Simulation summary

| compound | space group | case | functional | result |
|---|---|---|---|---|
| trigonal Hg₂F (mercury fluoride) | No. 164 | - | DFT (PBEsol) | average volume per atom 18.3 A^3/atom |
| monoclinic CaCd₂ZnO₄ (calcium cadmium zinc oxide) | No. 6 | +2.4% [010]/[001] shear strain | DFT (PBE) | strain energy per atom 0.587 meV per atom; σ_shear 0.485 GPa |